DFT results

HfNb3Mn4 [P4/mmm] / r2SCAN / Hf 5d orbital occupancy per atom 3.2 / centroid of the occupied Hf 5d PDOS (EF = 0) -2.20 eV / Nb 4d orbital occupancy per atom 4.3 / centroid of the occupied Nb 4d PDOS (EF = 0) -2.40 eV / Mn 3d orbital occupancy per atom 5.9 / centroid of the occupied Mn 3d PDOS (EF = 0) -1.46 eV
rhombohedral IrPt [R-3m] / r2SCAN / computed energy gap 0.0 eV
tetragonal Ta4Ir5Zn [P4/mmm] / r2SCAN / K0 272 GPa
tetragonal Fe4Pd15Ag [P4/mmm] / r2SCAN / DOS at the Fermi level 0.61 per eV per atom